Simulation summary

Au3Zn (Pm-3m), (111) surface, 11.6 Å film
functional: PBE
work function φ: 4.98 eV